First-principles data

optB88-vdW predicts that a substitutional aluminum impurity at the silicon site in TiSi2C3 [No. 44] (1 out of 10) has a calculated width of the largest electronic gap close to EF of 1.150 eV and a calculated HOMO-LUMO gap of 0.000 eV.